Relaxed structures from a DFT study of these cases:
- bis(ethylcyclopentadienyl)ruthenium adsorbed on a full inhibitor layer of aniline (bound by aniline + OH* → C6H6N* + H2O; 2.7 per nm²) on amorphous MoO3 with 4.1 OH per nm² (a model of molybdenum's native oxide)
- the reaction Ru(EtCp)2 → C14H17Ru* + H* (by C-H scission; Ru(EtCp)2 = bis(ethylcyclopentadienyl)ruthenium) at a full inhibitor layer of aniline (bound by aniline + OH* → C6H6N* + H2O; 2.7 per nm²) on amorphous MoO3 with 4.1 OH per nm² (a model of molybdenum's native oxide)
- the reaction [C6H6N]* + Ru(EtCp)2 → EtCp* + [C6H6N]Ru(EtCp) (Ru(EtCp)2 = bis(ethylcyclopentadienyl)ruthenium) at a full inhibitor layer of aniline (bound by aniline + OH* → C6H6N* + H2O; 2.7 per nm²) on amorphous MoO3 with 4.1 OH per nm² (a model of molybdenum's native oxide)
- the reaction O-H* + Ru(EtCp)2 → O-Ru(EtCp)* + EtCpH (Ru(EtCp)2 = bis(ethylcyclopentadienyl)ruthenium) at a full inhibitor layer of aniline (bound by aniline + OH* → C6H6N* + H2O; 2.7 per nm²) on amorphous MoO3 with 4.1 OH per nm² (a model of molybdenum's native oxide)
- bis(ethylcyclopentadienyl)ruthenium adsorbed on a full inhibitor layer of aniline (bound by aniline + OH* → C6H6N* + H2O; 2.7 per nm²), less one molecule per cell, on amorphous MoO3 with 4.1 OH per nm² (a model of molybdenum's native oxide)
- the reaction O-H* + Ru(EtCp)2 → O-Ru(EtCp)* + EtCpH (Ru(EtCp)2 = bis(ethylcyclopentadienyl)ruthenium) at a full inhibitor layer of aniline (bound by aniline + OH* → C6H6N* + H2O; 2.7 per nm²), less one molecule per cell, on amorphous MoO3 with 4.1 OH per nm² (a model of molybdenum's native oxide)
- the reaction Ru(EtCp)2 → C14H17Ru* + H* (by C-H scission; Ru(EtCp)2 = bis(ethylcyclopentadienyl)ruthenium) at a full inhibitor layer of aniline (bound by aniline + OH* → C6H6N* + H2O; 2.7 per nm²), less one molecule per cell, on amorphous MoO3 with 4.1 OH per nm² (a model of molybdenum's native oxide)
- the reaction [C6H5N]H* + Ru(EtCp)2 → [C6H5N]Ru(EtCp)* + EtCpH (Ru(EtCp)2 = bis(ethylcyclopentadienyl)ruthenium) at a full inhibitor layer of aniline (bound by aniline + OH* → C6H6N* + H2O; 2.7 per nm²), less one molecule per cell, on amorphous MoO3 with 4.1 OH per nm² (a model of molybdenum's native oxide)

They can include metastable forms and reference structures, such as a clean host or a free molecule. Learned potentials proposed many of the starting structures, and made any amorphous part.

A slab (C38H44Mo24N4O71Ru), relaxed in r2SCAN+rVV10 with the first 43 atoms held:
182
Lattice="13 0 0 -6.5 11.2583 0 0 0 32.5" pbc="T T F"
O -2.151 4.494 6
O -0.95 9.185 7.229
O 8.567 1.091 7.396
Mo -2.117 4.834 7.626
O -1.539 6.527 7.747
O 6.435 5.624 7.984
O 9.152 5.327 8.115
O -0.499 4.087 8.322
O 10.257 3.019 8.43
O 5.813 8.746 8.506
O 2.169 2.164 8.592
O 3.189 4.625 8.637
Mo -1.074 8.255 8.609
O 0.763 7.199 8.722
Mo 8.963 1.84 8.828
O 2.924 8.847 8.979
O 7.749 3.328 9.081
Mo 7.602 5.463 9.164
O -2.623 8.65 9.317
O 4.824 2.537 9.488
Mo 2.947 3.269 9.6
O 0.022 9.267 9.84
O 9.829 0.616 9.915
O -0.38 1.605 9.937
O 7.693 7.056 9.885
Mo 1.635 8.255 9.87
Mo -0.291 3.282 9.985
O -5.095 9.765 10.029
O 7.378 1.193 10.089
Mo 6.277 8.704 10.109
O -2.503 11.09 10.23
Mo 6.331 2.698 10.397
O 1.331 3.843 10.587
O 6.424 4.612 10.554
O -1.199 6.78 10.633
O 5.244 7.024 10.683
O 5.21 9.742 10.908
Mo -3.538 9.984 10.949
O 9.081 5.018 10.977
O -1.529 3.874 11.064
O 2.178 7.141 11.236
O 3.85 4.557 11.278
O 2.118 9.838 11.312
O 2.966 2.042 11.426
Mo 9.046 0.246 11.623
O 9.113 2.436 11.682
Mo 4.893 5.774 11.898
O -2.702 8.592 11.997
O 6.025 2.487 12.069
Mo 9.668 4.037 12.281
Mo -1.516 7.215 12.257
O -4.116 10.886 12.341
O 7.208 8.305 12.42
O 10.335 0.167 12.681
O 0.128 7.747 12.758
O 7.591 0.545 12.892
O -2.146 5.712 12.941
Mo 2.729 1.681 13.115
O 6.132 5.167 13.079
O 3.916 6.69 13.092
O 0.824 1.878 13.205
Mo 1.984 7.201 13.238
O 4.612 0.765 13.306
O 11.097 3.054 13.519
O 8.575 4.331 13.607
O 3.298 3.087 13.842
Mo 6.223 1.177 13.896
O 1.519 5.853 14.146
Mo 7.231 8.343 14.155
Mo -0.623 2.155 14.349
O 2.232 8.523 14.259
O -1.859 7.855 14.492
O 6.419 2.828 14.641
O 7.326 6.663 14.846
O 5.812 9.177 14.772
O 2.6 0.668 14.898
Mo 6.694 4.719 14.92
O -4.332 9.101 14.853
O 11.791 0.628 14.999
O 6.353 0.176 15.284
H 2.947 11.012 15.443
O -0.021 3.071 15.646
O 5.255 5.053 15.699
H 8.732 6.509 15.837
H -1.34 10.601 15.792
Mo -2.334 8.15 16.118
O -2.151 10.119 16.139
N 3.319 10.325 16.095
O 7.856 4.553 16.254
O -3.423 6.459 16.348
O 9.959 2.899 16.367
Mo -4.077 10.965 16.389
Mo 5.21 10.318 16.493
O -5.84 10.843 16.526
H -0.707 4.312 16.831
H 3.109 7.814 16.904
C 2.404 9.831 17.036
Mo 9.789 4.44 17.099
O -1.045 7.683 17.069
H -4.798 8.532 17.342
H 8.003 0.501 17.354
C 2.463 8.498 17.442
H 4.533 2.627 17.534
N -1.341 4.738 17.517
N -3.907 9.015 17.45
O 5.517 9.024 17.53
H 10.661 1.115 17.593
O 2.831 0.732 17.65
C 1.547 10.727 17.681
N 11.369 0.432 17.861
H 7.179 2.542 18.074
H 1.082 3.974 18.136
H 4.404 6.158 18.098
H 7.069 5.822 18.15
C 4.98 2.471 18.503
C 1.7 8.074 18.513
H -1.832 10.257 18.636
O 9.237 4.31 18.691
C -0.683 5.082 18.687
C 6.378 2.414 18.789
H 1.73 7.036 18.819
C -3.601 9.055 18.849
C 0.798 10.292 18.764
C 0.606 4.569 18.909
C 11.986 0.778 19.042
C 6.422 5.867 19.013
C 5.005 6.038 18.985
H 6.953 10.458 19.018
C 0.878 8.972 19.188
C -2.481 9.735 19.325
H 0.159 11.004 19.275
H 10.654 2.438 19.378
H 7.652 7.926 19.39
H -2.275 6.293 19.5
C 0.072 0.054 19.557
C 4.276 2.299 19.734
C -1.301 5.852 19.68
C 11.494 1.877 19.77
H 3.204 2.25 19.845
Ru 5.528 4.097 19.837
C -4.453 8.419 19.75
H 0.282 8.627 20.023
C 1.232 4.774 20.126
C 6.554 2.206 20.198
H 2.215 4.348 20.294
C 4.537 6.006 20.331
H 8.613 2.629 20.368
C 6.824 5.727 20.381
H 3.511 6.136 20.639
H 7.837 5.574 20.726
C -2.213 9.756 20.685
C 0.657 0.438 20.751
H 8.191 0.977 20.767
C 5.242 2.135 20.774
C 7.869 2.021 20.888
C -0.652 6.066 20.887
C -0.925 2.241 20.968
H -1.346 10.302 21.042
C 0.608 5.525 21.12
C -4.172 8.437 21.11
H -4.993 11.137 21.124
C 5.656 5.818 21.205
C 0.167 1.531 21.462
H -1.309 3.1 21.506
H -1.138 6.672 21.645
C -3.048 9.102 21.585
H 5.021 1.975 21.819
H 8.148 7.941 21.794
H 1.104 5.69 22.07
H 0.637 1.832 22.391
C 7.857 2.376 22.368
H 7.549 3.415 22.506
H -2.834 9.126 22.647
C 5.625 5.826 22.701
H 8.849 2.248 22.803
H 7.165 1.745 22.929
H 4.246 4.18 22.943
H 3.477 5.766 22.999
H 5.711 6.865 23.046
H 6.51 5.306 23.078
C 4.366 5.206 23.295
H 4.406 5.202 24.385

A slab (C38H44Mo24N4O71Ru), relaxed in r2SCAN+rVV10 with the first 43 atoms held:
182
Lattice="13 0 0 -6.5 11.2583 0 0 0 32.5" pbc="T T F"
O -2.151 4.494 6
O -0.95 9.185 7.229
O 8.567 1.091 7.396
Mo -2.117 4.834 7.626
O -1.539 6.527 7.747
O 6.435 5.624 7.984
O 9.152 5.327 8.115
O -0.499 4.087 8.322
O 10.257 3.019 8.43
O 5.813 8.746 8.506
O 2.169 2.164 8.592
O 3.189 4.625 8.637
Mo -1.074 8.255 8.609
O 0.763 7.199 8.722
Mo 8.963 1.84 8.828
O 2.924 8.847 8.979
O 7.749 3.328 9.081
Mo 7.602 5.463 9.164
O -2.623 8.65 9.317
O 4.824 2.537 9.488
Mo 2.947 3.269 9.6
O 0.022 9.267 9.84
O 9.829 0.616 9.915
O -0.38 1.605 9.937
O 7.693 7.056 9.885
Mo 1.635 8.255 9.87
Mo -0.291 3.282 9.985
O -5.095 9.765 10.029
O 7.378 1.193 10.089
Mo 6.277 8.704 10.109
O -2.503 11.09 10.23
Mo 6.331 2.698 10.397
O 1.331 3.843 10.587
O 6.424 4.612 10.554
O -1.199 6.78 10.633
O 5.244 7.024 10.683
O 5.21 9.742 10.908
Mo -3.538 9.984 10.949
O 9.081 5.018 10.977
O -1.529 3.874 11.064
O 2.178 7.141 11.236
O 3.85 4.557 11.278
O 2.118 9.838 11.312
O 2.963 2.049 11.447
Mo 9.037 0.248 11.623
O 9.113 2.438 11.683
Mo 4.896 5.773 11.898
O -2.702 8.592 11.991
O 6.016 2.479 12.066
Mo 9.677 4.037 12.275
Mo -1.51 7.22 12.255
O -4.11 10.885 12.346
O 7.197 8.306 12.377
O 10.322 0.172 12.687
O 0.138 7.749 12.745
O 7.579 0.544 12.898
O -2.141 5.721 12.945
Mo 2.736 1.677 13.133
O 6.147 5.178 13.067
O 3.914 6.678 13.097
O 0.823 1.858 13.207
Mo 1.978 7.159 13.239
O 4.592 0.777 13.344
O 11.109 3.058 13.52
O 8.59 4.335 13.604
Mo 6.22 1.186 13.911
O 3.275 3.091 13.863
O 1.487 5.779 14.083
Mo 7.229 8.36 14.112
Mo -0.614 2.156 14.35
O 2.206 8.439 14.316
O -1.827 7.896 14.465
O 6.448 2.836 14.637
O 5.794 9.167 14.74
O 7.38 6.686 14.817
O -4.347 9.165 14.766
Mo 6.742 4.734 14.908
O 11.796 0.628 15.002
O 2.565 0.694 14.98
O 6.336 0.18 15.295
H 2.933 11.105 15.385
O -0.001 3.07 15.643
O 5.306 5.092 15.68
H 8.821 6.464 15.744
H -1.369 10.6 15.84
N 3.246 10.393 16.042
Mo -2.294 8.135 16.098
O 7.911 4.574 16.234
O -2.166 10.104 16.191
O -3.335 6.413 16.258
O 9.999 2.879 16.389
Mo 5.143 10.302 16.443
Mo -4.118 10.922 16.421
O -5.877 10.763 16.565
H -0.666 4.327 16.822
O -1.003 7.659 17.043
H 2.798 7.952 16.981
H -4.839 8.407 17.027
C 2.302 10.035 17.018
Mo 9.833 4.437 17.094
H 8.103 0.796 17.252
N -3.985 8.877 17.318
H 10.758 1.175 17.537
N -1.3 4.737 17.517
C 2.228 8.722 17.484
O 5.325 8.968 17.456
C 1.543 11.04 17.629
N 11.34 0.392 17.84
O 2.802 0.6 17.754
H 4.533 6.534 17.806
H 5.154 1.353 17.916
H 3.224 3.192 18.117
H 1.091 3.922 18.119
C 5.302 2.392 18.169
C 4.274 3.372 18.285
C 6.547 3.031 18.446
H 7.521 2.568 18.46
H 3.12 5.821 18.549
C 4.871 4.629 18.621
C 1.427 8.423 18.572
O 9.305 4.34 18.695
C 6.279 4.405 18.73
C -0.638 5.057 18.693
C 4.195 5.962 18.677
C -3.853 8.666 18.72
C 0.759 10.734 18.735
H 7.496 7.293 18.765
C 0.641 4.521 18.904
H 1.353 7.4 18.923
H 7.025 5.142 18.98
H -2.196 10.013 18.984
C 11.817 0.568 19.117
H 6.703 0.266 19.228
C 0.706 9.429 19.211
H 6.491 10.014 19.183
H 10.764 2.435 19.375
C 8.274 7.775 19.35
H -2.206 6.281 19.532
C -2.867 9.312 19.466
C -1.235 5.83 19.697
C 6.152 10.88 19.734
C 11.407 1.7 19.847
C 4.466 6.771 19.939
H 4.018 7.764 19.867
C 1.289 4.712 20.113
H 5.538 6.903 20.101
H 0.094 9.181 20.07
Ru 5.324 3.166 20.219
H 2.269 4.27 20.265
C 8.39 7.525 20.71
H 4.061 6.262 20.817
C -2.764 9.059 20.826
C -0.568 6.028 20.897
H 3.096 0.565 20.998
C 0.688 5.469 21.115
C 6.521 11.048 21.056
C 11.798 1.861 21.163
H 7.711 6.824 21.182
H -2.004 9.571 21.404
H 5.903 0.612 21.521
C -3.628 8.167 21.455
H -5.842 10.302 21.518
H 2.176 1.918 21.611
C 5.622 1.634 21.734
H -1.523 2.741 21.708
H -1.035 6.634 21.665
C -0.402 0.902 21.779
C 3.044 1.287 21.818
C 4.28 2.121 21.846
H 7.602 2.664 21.941
C 6.524 2.716 21.971
H 1.2 5.633 22.056
C 4.366 3.515 22.161
C 5.743 3.883 22.232
H 3.523 4.169 22.334
H 6.127 4.869 22.448
H -3.539 7.98 22.518
H -0.101 1.029 22.812
H -4.511 11.158 23.135
C 2.862 0.554 23.15
H -2.763 11.199 23.374
H 2.743 1.265 23.971

A slab (C38H44Mo24N4O71Ru), relaxed in r2SCAN+rVV10 with the first 43 atoms held:
182
Lattice="13 0 0 -6.5 11.2583 0 0 0 32.5" pbc="T T F"
O -2.151 4.494 6
O -0.95 9.185 7.229
O 8.567 1.091 7.396
Mo -2.117 4.834 7.626
O -1.539 6.527 7.747
O 6.435 5.624 7.984
O 9.152 5.327 8.115
O -0.499 4.087 8.322
O 10.257 3.019 8.43
O 5.813 8.746 8.506
O 2.169 2.164 8.592
O 3.189 4.625 8.637
Mo -1.074 8.255 8.609
O 0.763 7.199 8.722
Mo 8.963 1.84 8.828
O 2.924 8.847 8.979
O 7.749 3.328 9.081
Mo 7.602 5.463 9.164
O -2.623 8.65 9.317
O 4.824 2.537 9.488
Mo 2.947 3.269 9.6
O 0.022 9.267 9.84
O 9.829 0.616 9.915
O -0.38 1.605 9.937
O 7.693 7.056 9.885
Mo 1.635 8.255 9.87
Mo -0.291 3.282 9.985
O -5.095 9.765 10.029
O 7.378 1.193 10.089
Mo 6.277 8.704 10.109
O -2.503 11.09 10.23
Mo 6.331 2.698 10.397
O 1.331 3.843 10.587
O 6.424 4.612 10.554
O -1.199 6.78 10.633
O 5.244 7.024 10.683
O 5.21 9.742 10.908
Mo -3.538 9.984 10.949
O 9.081 5.018 10.977
O -1.529 3.874 11.064
O 2.178 7.141 11.236
O 3.85 4.557 11.278
O 2.118 9.838 11.312
O 2.966 2.048 11.451
Mo 9.05 0.246 11.632
O 9.117 2.437 11.69
Mo 4.906 5.766 11.892
O -2.712 8.583 11.985
O 6.03 2.488 12.069
Mo 9.675 4.037 12.279
Mo -1.518 7.216 12.255
O -4.103 10.887 12.346
O 7.12 8.331 12.421
O 10.344 0.161 12.683
O 0.144 7.712 12.751
O 7.591 0.54 12.901
O -2.148 5.72 12.945
Mo 2.761 1.685 13.145
O 6.16 5.188 13.065
O 3.893 6.641 13.096
O 0.847 1.881 13.247
Mo 1.929 6.975 13.206
O 4.628 0.774 13.337
O 11.125 3.068 13.504
O 8.592 4.345 13.611
O 1.416 5.475 13.783
Mo 6.245 1.184 13.927
O 3.325 3.1 13.855
Mo 7.18 8.393 14.153
Mo -0.593 2.214 14.375
O -1.835 7.907 14.438
O 2.102 8.061 14.502
O 6.448 2.85 14.643
O -4.363 9.174 14.747
O 7.342 6.716 14.836
O 5.762 9.215 14.84
Mo 6.729 4.736 14.909
O 2.625 0.706 14.965
O 11.828 0.712 15.093
H 3.073 9.423 15.238
O 6.358 0.194 15.321
O 0.001 3.182 15.64
O 5.284 5.107 15.657
H 8.79 6.504 15.727
H -1.328 10.603 15.84
N 3.306 10.005 16.045
Mo -2.291 8.147 16.076
O -3.358 6.444 16.227
O -2.136 10.106 16.176
O 10.056 2.965 16.33
O 7.887 4.602 16.251
Mo -4.073 10.943 16.418
Mo 5.145 10.374 16.52
O -5.82 10.799 16.537
H -0.679 4.509 16.776
O -0.998 7.652 17.009
H -4.834 8.448 16.99
Mo 9.814 4.486 17.08
H 2.509 7.714 17.103
C 2.393 9.855 17.118
H 11.293 1.475 17.329
N -3.973 8.891 17.3
H 8.581 0.705 17.355
N -1.322 4.859 17.493
H 5.332 1.412 17.609
C 2.089 8.579 17.6
O 2.857 0.632 17.74
H 3.381 3.269 17.664
O 5.416 9.196 17.696
C 1.843 10.978 17.743
N 11.327 0.559 17.784
H 4.616 6.559 17.852
C 5.425 2.423 17.977
C 4.39 3.404 18.024
H 1.139 4.193 18.017
C 6.606 3.009 18.523
H 3.173 5.792 18.462
H 7.569 2.537 18.636
C 4.924 4.607 18.59
O 9.306 4.325 18.681
C -0.661 5.171 18.671
C 4.236 5.932 18.669
H 7.446 7.295 18.67
C 1.271 8.433 18.711
C -3.871 8.634 18.698
C 0.655 4.713 18.838
C 1.011 10.823 18.845
C 6.294 4.349 18.909
H -2.181 9.923 19.027
H -1.416 2.785 19.118
H 1.046 7.442 19.083
C 11.207 0.668 19.155
H 7.083 0.439 19.324
C 8.224 7.743 19.282
C 0.737 9.552 19.339
H 6.992 5.043 19.35
C -2.881 9.229 19.479
H 4.258 9.847 19.516
H -2.293 6.237 19.595
C 11.344 1.936 19.744
C -1.293 5.843 19.724
C 4.413 6.673 19.988
H 3.821 7.591 19.991
C 4.397 10.821 19.964
H 2.414 0.635 20.117
Ru 5.082 2.955 20.06
C 1.301 4.873 20.051
H 2.308 4.485 20.163
H 5.455 6.951 20.154
H 0.111 9.428 20.216
H 1.645 2.132 20.601
C 8.313 7.444 20.634
H 4.096 6.048 20.826
C -2.804 8.923 20.83
H 5.013 0.179 20.868
C -0.626 6.012 20.929
C 2.297 1.328 20.953
C 11.178 2.098 21.107
C 0.665 5.522 21.105
H 7.61 6.748 21.076
C 4.88 1.17 21.273
C 3.636 1.882 21.319
C 4.231 10.997 21.325
C -3.702 8.036 21.415
H -2.038 9.385 21.441
H -1.709 3.085 21.54
H -1.123 6.54 21.734
H 0.682 0.173 21.831
C 5.909 1.995 21.823
C 10.868 0.999 21.904
H 6.954 1.737 21.915
C 3.915 3.158 21.908
H 3.978 10.142 21.941
C 1.637 0.609 22.132
H 3.182 3.922 22.12
H 1.176 5.66 22.051
C 5.309 3.231 22.213
H -3.636 7.812 22.472
H -4.224 11.063 22.501
H 5.819 4.069 22.663
H 10.736 1.123 22.972
H 1.452 1.298 22.959

A slab (C24H26Mo24N4O71), relaxed in r2SCAN+rVV10 with the first 43 atoms held:
149
Lattice="13 0 0 -6.5 11.2583 0 0 0 30" pbc="T T F"
O -2.151 4.494 6
O -0.95 9.185 7.229
O 8.567 1.091 7.396
Mo -2.117 4.834 7.626
O -1.539 6.527 7.747
O 6.435 5.624 7.984
O 9.152 5.327 8.115
O -0.499 4.087 8.322
O 10.257 3.019 8.43
O 5.813 8.746 8.506
O 2.169 2.164 8.592
O 3.189 4.625 8.637
Mo -1.074 8.255 8.609
O 0.763 7.199 8.722
Mo 8.963 1.84 8.828
O 2.924 8.847 8.979
O 7.749 3.328 9.081
Mo 7.602 5.463 9.164
O -2.623 8.65 9.317
O 4.824 2.537 9.488
Mo 2.947 3.269 9.6
O 0.022 9.267 9.84
O 9.829 0.616 9.915
O -0.38 1.605 9.937
O 7.693 7.056 9.885
Mo 1.635 8.255 9.87
Mo -0.291 3.282 9.985
O -5.095 9.765 10.029
O 7.378 1.193 10.089
Mo 6.277 8.704 10.109
O -2.503 11.09 10.23
Mo 6.331 2.698 10.397
O 1.331 3.843 10.587
O 6.424 4.612 10.554
O -1.199 6.78 10.633
O 5.244 7.024 10.683
O 5.21 9.742 10.908
Mo -3.538 9.984 10.949
O 9.081 5.018 10.977
O -1.529 3.874 11.064
O 2.178 7.141 11.236
O 3.85 4.557 11.278
O 2.118 9.838 11.312
O 2.98 2.052 11.435
Mo 9.03 0.248 11.619
O 9.087 2.44 11.684
Mo 4.898 5.77 11.9
O -2.712 8.587 11.982
O 5.999 2.471 12.064
Mo 9.668 4.032 12.277
Mo -1.51 7.222 12.255
O -4.121 10.886 12.341
O 7.12 8.279 12.419
O 10.302 0.184 12.7
O 0.138 7.759 12.756
O 7.548 0.523 12.869
O -2.134 5.721 12.942
Mo 2.716 1.676 13.113
O 0.812 1.9 13.114
O 6.123 5.15 13.098
O 3.917 6.687 13.088
Mo 1.984 7.201 13.248
O 4.557 0.771 13.353
O 11.102 3.056 13.476
O 8.586 4.348 13.608
Mo 6.201 1.16 13.892
O 3.256 3.077 13.87
O 1.51 5.837 14.127
Mo 7.146 8.345 14.153
Mo -0.582 2.203 14.304
O 2.25 8.489 14.308
O -1.875 7.897 14.429
O 6.48 2.797 14.637
O -4.416 9.143 14.773
O 5.727 9.181 14.787
Mo 6.74 4.703 14.928
O 7.307 6.67 14.873
O 2.44 0.681 14.954
O 11.908 0.667 14.986
O 6.307 0.126 15.253
H 9.685 0.369 15.453
O 0.071 3.164 15.543
O 5.305 4.985 15.733
H 8.777 6.487 15.783
H -1.414 10.622 15.791
Mo -2.315 8.159 16.067
O -2.231 10.125 16.104
N 3.25 10.842 16.099
O 10.154 2.964 16.198
O 7.928 4.528 16.241
O -3.358 6.435 16.26
Mo -4.161 10.922 16.413
Mo 5.102 10.363 16.474
H -0.642 4.514 16.572
O -5.912 10.684 16.629
H 8.329 1.666 16.788
Mo 9.904 4.45 17.021
O -0.963 7.795 16.978
C 2.203 10.819 17.019
H -4.839 8.4 17.06
H 1.369 5.097 17.239
C 8.069 0.771 17.339
N -1.228 4.859 17.342
N -3.979 8.875 17.321
H 2.319 8.71 17.416
O 5.042 8.988 17.445
H 10.939 1.294 17.645
O 2.81 0.627 17.704
C 1.854 9.648 17.696
N 11.49 0.474 17.894
C 0.944 5.435 18.179
C 7.149 0.819 18.372
C -0.449 5.39 18.356
H 6.686 1.764 18.632
O 9.389 4.211 18.613
C -3.763 8.628 18.707
C 0.909 9.702 18.707
H 7.665 7.161 18.824
H -2.158 10.038 18.889
C 12.299 0.705 18.986
H -1.224 2.791 19.092
H 2.83 5.924 19.052
C 0.326 10.917 19.065
C 1.757 5.896 19.199
H 0.625 8.789 19.217
H 6.485 9.928 19.177
C 8.449 7.681 19.366
C -2.757 9.297 19.402
C -0.631 1.998 19.533
C -1.011 5.844 19.556
C 6.551 10.933 19.573
H -2.087 5.843 19.686
H -0.381 10.962 19.883
C 1.2 6.322 20.403
C 0.197 2.259 20.609
C -0.181 6.295 20.571
C 8.667 7.41 20.71
C -2.54 9.011 20.74
C -5.637 11.203 20.66
H 0.257 3.268 20.999
H -5.061 10.398 21.101
C 0.952 1.235 21.176
H 1.839 6.689 21.197
H 8.05 6.674 21.211
H -1.754 9.532 21.275
C -3.326 8.072 21.403
H -0.623 6.642 21.498
H 1.606 1.441 22.014
H -3.157 7.86 22.451

A slab (C24H26Mo24N4O71), relaxed in r2SCAN+rVV10 with the first 43 atoms held:
149
Lattice="13 0 0 -6.5 11.2583 0 0 0 30" pbc="T T F"
O -2.151 4.494 6
O -0.95 9.185 7.229
O 8.567 1.091 7.396
Mo -2.117 4.834 7.626
O -1.539 6.527 7.747
O 6.435 5.624 7.984
O 9.152 5.327 8.115
O -0.499 4.087 8.322
O 10.257 3.019 8.43
O 5.813 8.746 8.506
O 2.169 2.164 8.592
O 3.189 4.625 8.637
Mo -1.074 8.255 8.609
O 0.763 7.199 8.722
Mo 8.963 1.84 8.828
O 2.924 8.847 8.979
O 7.749 3.328 9.081
Mo 7.602 5.463 9.164
O -2.623 8.65 9.317
O 4.824 2.537 9.488
Mo 2.947 3.269 9.6
O 0.022 9.267 9.84
O 9.829 0.616 9.915
O -0.38 1.605 9.937
O 7.693 7.056 9.885
Mo 1.635 8.255 9.87
Mo -0.291 3.282 9.985
O -5.095 9.765 10.029
O 7.378 1.193 10.089
Mo 6.277 8.704 10.109
O -2.503 11.09 10.23
Mo 6.331 2.698 10.397
O 1.331 3.843 10.587
O 6.424 4.612 10.554
O -1.199 6.78 10.633
O 5.244 7.024 10.683
O 5.21 9.742 10.908
Mo -3.538 9.984 10.949
O 9.081 5.018 10.977
O -1.529 3.874 11.064
O 2.178 7.141 11.236
O 3.85 4.557 11.278
O 2.118 9.838 11.312
O 2.923 2.037 11.437
Mo 9.048 0.245 11.626
O 9.11 2.437 11.689
Mo 4.902 5.766 11.891
O -2.693 8.59 11.988
O 6.036 2.508 12.071
Mo 9.67 4.036 12.281
Mo -1.515 7.214 12.258
O -4.114 10.872 12.348
O 7.208 8.275 12.382
O 10.345 0.164 12.673
O 0.143 7.714 12.78
O 7.586 0.541 12.885
O -2.146 5.716 12.941
Mo 2.724 1.681 13.135
O 6.14 5.163 13.077
O 3.894 6.646 13.091
Mo 1.924 6.974 13.227
O 4.611 0.802 13.259
O 0.801 1.793 13.278
O 11.118 3.039 13.494
O 8.587 4.346 13.613
O 3.257 3.117 13.824
O 1.424 5.452 13.752
Mo 6.219 1.183 13.882
Mo 7.191 8.381 14.113
Mo -0.655 2.131 14.384
O -1.88 7.886 14.462
O 6.452 2.828 14.645
O 2.121 7.988 14.577
O 5.773 9.298 14.64
O -4.359 9.122 14.778
O 2.694 0.717 14.939
Mo 6.693 4.725 14.92
O 7.246 6.712 14.856
O 11.687 0.641 15.096
O 6.296 0.15 15.244
O -0.041 3.083 15.647
O 5.24 5.02 15.686
H 8.66 6.553 15.838
H -1.344 10.607 15.818
Mo -2.385 8.186 16.077
H 3.152 8.88 16.057
O 10.092 3.054 16.231
O -2.164 10.13 16.166
O 7.85 4.584 16.262
O -3.473 6.501 16.313
N 3.339 9.833 16.378
H 9.167 1.161 16.516
Mo 5.227 10.281 16.461
O -5.781 10.971 16.526
Mo -4.033 11.051 16.453
H -0.722 4.496 16.694
O -1.095 7.741 17.044
C 2.227 10.371 17.007
C 8.547 0.498 17.105
Mo 9.804 4.519 17.068
H -4.919 8.612 17.072
O 5.843 8.919 17.258
N -4.025 9.015 17.347
H 11.011 1.216 17.441
N -1.321 4.884 17.43
H 1.289 4.931 17.491
H 1.438 8.437 17.548
C 1.32 9.511 17.642
O 2.932 0.786 17.729
N 11.456 0.38 17.825
C 7.526 1.015 17.887
H 7.396 2.09 17.951
C 0.831 5.366 18.373
C 0.317 10.039 18.436
C -0.57 5.413 18.464
C 6.671 0.161 18.574
O 9.27 4.264 18.654
H 7.675 7.168 18.718
C -3.873 8.757 18.74
H -0.344 9.358 18.957
C 12.02 0.639 19.061
H 11.309 2.674 19.088
H -2.432 10.307 19.078
H 5.878 0.57 19.189
H 2.689 5.814 19.324
C 8.375 7.733 19.325
H 6.365 9.93 19.323
C 1.609 5.859 19.405
C -2.984 9.491 19.524
C -1.105 1.926 19.609
C -1.171 5.977 19.597
H -2.251 6.046 19.661
C 6.264 10.923 19.742
C 1.012 6.412 20.535
C -0.377 6.466 20.622
C 8.519 7.447 20.676
C -0.476 2.236 20.801
C -2.839 9.191 20.87
C -6.12 11.244 20.938
H 7.933 6.65 21.115
H -0.563 3.24 21.201
H 1.624 6.81 21.334
H -5.534 10.489 21.448
C 0.271 1.27 21.469
H -0.85 6.908 21.49
C -3.584 8.172 21.454
H -2.144 9.769 21.468
H 0.773 1.518 22.396
H -3.472 7.947 22.508
